DFT results

With SevenNet-0 (machine-learned potential), we obtain for the (110) surface of NbMnFeAl (F-43m) (6.2 Å film) a γ_surf of 2.12 J m-2.
With r2SCAN, we obtain for the SnAuCa4N2(010) surface (Amm2) (thickness t = 7.0 Å) a near-Fermi-level density of states (DOS, window half-width ≈ 0.2 eV) of 0.370 states/eV per atom.
Calculations on neutral antisite Sn on the S sublattice (next to 1 Sn and 2 Zr) in MoZr2SnS8 (C2/m) (24-atom simulation cell) with PBEsol yield a near-Fermi-level density of states (DOS, window half-width ≈ 0.4 eV) of 0.294 states/eV per atom.
Calculations on AgGaClBr3 (P1) with r2SCAN yield a V/N of 32.0 A^3/atom.
With PBEsol, we obtain for a neutral Ga vacancy (site 1 of 4) in Ga9In2Mg (P4/mmm) (24-atom simulation cell) a near-Fermi-level density of states (DOS, window half-width ≈ 0.4 eV) of 0.396 states/eV per atom.
With r2SCAN+rVV10, we obtain for the Ga2Au(111) surface (Fm-3m) (thickness t = 14.0 Å) a near-Fermi-level density of states (DOS, window half-width ≈ 0.2 eV) of 0.376 states/eV per atom.
Calculations on a neutral In interstitial in La10In3Sb3 (P-62m) (32-atom cell) with HISS yield a near-Fermi-level density of states (DOS, window half-width ≈ 0.4 eV) of 0.730 states/eV per atom.
With HSE06, we obtain for K incorporated on the Ta sublattice (6-fold site) in epsilon-tantalum mononitride (P-62m) (substitution level 1/18) a near-Fermi-level density of states (DOS, window half-width ≈ 0.4 eV) of 0.145 states/eV per atom.
Calculations on the PdCs2I2Cl4(100) surface (I4/mmm) (thickness t = 8.0 Å) with r2SCAN yield an electron affinity of 5.13 eV.
Calculations on a neutral W vacancy in W2TiZrSi8 (C222) (24-atom simulation cell) with PBEsol+DMFT yield a long-time d-shell moment in the paramagnet (maximum over sites) of 0.052 μ_B and a maximum short-time (τ = 0) d-shell moment of 1.642 μ_B.
Calculations on the NiRu2Hf3(110) surface (P4/mmm) (thickness t = 4.5 Å) with optPBE-vdW (remark: doubtful: it includes the strain energy of another functional's geometry) yield a γ_surf of 1.91 J m-2.
Calculations on Br incorporated on the O sublattice (site 1 of 5) in CaGe2O5 (P-1) (substitution level 1/20) with LAK (remark: doubtful: it includes the strain energy of another functional's geometry) yield a substitution energy of 5.83 eV.
With rSCAN, we obtain for antimony oxysulfide (Cmc21) an effective mass of electrons of 0.27 m0.
With r2SCAN, we obtain for Sn incorporated on the In sublattice (next to 2 Ca, 8 In and 2 Rh) in In4RhCa (Pmma) (substitution level 1/16) a near-Fermi-level density of states (DOS, window half-width ≈ 0.4 eV) of 0.221 states/eV per atom.
Calculations on Sn2Rh4YCa (P-6m2) with r2SCAN yield a ΔEf of -0.66 eV per atom.
Calculations on Ag3CuGe4P4S4 (R3m) with PBEsol yield a near-Fermi-level density of states (DOS, window half-width ≈ 0.4 eV) of 0.147 states/eV per atom, a Voigt–Reuss–Hill shear modulus of 25.98 GPa, an E_VRH of 69.97 GPa, a stiffness matrix element C11 of 100.3 GPa, a stiffness matrix element C12 of 55.85 GPa and a stiffness matrix element C13 of 59.34 GPa.
Calculations on a (10-10)-cut slab of AgHf6Sb2 (~13 Å thick, indexed on the ordered crystal's axes) with HSEsol yield a vacuum work function of 4.09 eV.
With SCAN+rVV10, we obtain for N substituting for O (next to 3 Ga) in ScInGa2O6 (Cm) (1 in 18) a cell spin magnetic moment of 1 μ_B and a largest single-site spin moment (m_max) of 0.626 μ_B.
Calculations on the (10-11) surface of Y4Rh2Au (R-3m) (4.1 Å film) with HSE06 (remark: doubtful: it includes the strain energy of another functional's geometry) yield a γ_surf of 1.06 J m-2.
With PBEsol+DMFT, we obtain for Cd substituting for Al (next to 2 Co, 2 Ni and 4 Pt) in CoPt3Ni2Al6 (C2/m) (1 in 12) (remark: not the ground state) a long-time d-shell moment in the paramagnet (maximum over sites) of 0.755 μ_B and a maximum short-time (τ = 0) d-shell moment of 1.470 μ_B.
With HSE06, we obtain for Ga substituting for Zn in BaZnSe2 (P42/m) (1 in 8) a calculated largest Eg near the Fermi energy of 2.022 eV, a calculated energy of the lowest unoccupied state relative to the highest occupied state of 0.462 eV, a cell spin magnetic moment of 1 μ_B and a largest single-site spin moment (m_max) of 0.234 μ_B.
With optB88-vdW, we obtain for Y incorporated on the Ta sublattice in L12 Rh3Ta (Pm-3m) (substitution level 1/8) a near-Fermi-level density of states (DOS, window half-width ≈ 0.4 eV) of 0.657 states/eV per atom.
With PBEsol, we obtain for the NiFeZrSi2(100) surface (I-4m2) (thickness t = 7.4 Å) a vacuum work function of 4.49 eV.
With PBEsol, we obtain for a neutral F interstitial defect in H2CuSeO5 (P-1) (vs. pure elements, 36 atoms/cell) a defect formation energy of -0.13 eV.